{"formula": "trigonal BeCaSbH", "sg": "P3m1, trigonal", "xc": "PBEsol", "orientationally averaged effective hole mass (harmonic average) [mₑ]": 0.477, "Voigt–Reuss–Hill shear modulus [GPa]": 43.68, "Hill Young's modulus E_H [GPa]": 104.2, "C11 [GPa]": 139.2, "C12 [GPa]": 32.91}
{"formula": "KAlSeTe", "sg": "I212121", "case": "+3.6% uniaxial strain along [010]", "xc": "MACE-MPA-0 (machine-learned potential)", "cell volume per atom [Å3/atom]": 34}
{"formula": "monoclinic NaSbO2", "sg": "C2/c, monoclinic", "xc": "r2SCAN", "lowest zone-center optical phonon frequency (negative if imaginary) [1/cm]": 56.94, "average ε_∞": 4.082, "polarization-averaged long-wavelength refractive index": 2.020}
{"formula": "orthorhombic La4SeS3F4", "sg": "Fmm2, orthorhombic", "xc": "PBEsol", "average ε_∞": 6.095, "polarization-averaged long-wavelength refractive index": 2.469}
{"formula": "trigonal Pt2TiS2Se4", "sg": "P3m1, trigonal", "xc": "r2SCAN+D3(BJ)+SOC", "cell volume per atom [Å3/atom]": 21}
{"formula": "orthorhombic Pt2SrBaGe6", "sg": "Amm2, orthorhombic", "case": "uniaxial [001] strain of -1.5%", "xc": "HSE06", "remark": "without LO-TO splitting", "highest Γ-point phonon frequency [1/cm]": 237}
{"formula": "orthorhombic GeAsSe", "sg": "Pnna, orthorhombic", "case": "+3% (001) biaxial strain", "xc": "rVV10", "lowest zone-center optical phonon frequency (negative if imaginary) [1/cm]": 27.05}
{"formula": "orthorhombic NbTa2AsP2", "sg": "Amm2, orthorhombic", "case": "uniaxial [001] strain of -1%", "xc": "HSE06", "cell volume per atom [Å3/atom]": 16}
{"formula": "tetragonal BeMgGe2P4", "sg": "I-4, tetragonal", "case": "-1.2% (001) biaxial strain", "xc": "PBEsol", "remark": "doubtful", "average ε_∞": 10.72, "polarization-averaged long-wavelength refractive index": 3.273}
{"formula": "cubic NiCuNbMg", "sg": "F-43m, cubic", "case": "in the MgNbIrNi lattice", "xc": "LAK", "net spin moment [Bohr magnetons per atom]": 0.0}
{"formula": "AgCu2Pt", "sg": "Ama2", "xc": "MS-B86bl", "remark": "doubtful: it includes the strain energy of another functional's geometry", "formation energy [eV per atom]": 0.0}
{"formula": "tetragonal Ga4Co3Ti", "sg": "P4/mmm, tetragonal", "xc": "MACE-MPA-0 (machine-learned potential)", "lowest zone-center optical phonon frequency (negative if imaginary) [1/cm]": 85.21}
{"formula": "Mg2Pt", "sg": "C2/c", "xc": "HSE06", "calculated bandgap [eV]": 0.0}
{"formula": "H3F2", "sg": "P1", "xc": "DD-r2SCANH", "calculated lowest direct bandgap [eV]": 15.24}
{"formula": "monoclinic Cd2Pb2S3Te", "sg": "Cm, monoclinic", "case": "uniaxial ε_[010] = +1.6%, ε_⊥ = 0", "xc": "PBEsol", "remark": "doubtful: this method may have relaxed the cell to another structure than the given one", "lowest zone-center optical phonon frequency (negative if imaginary) [1/cm]": 39.32}
{"formula": "LaTa2Ge2", "sg": "I4/mmm", "xc": "MACE-MPA-0 (machine-learned potential)", "B_0 [GPa]": 140}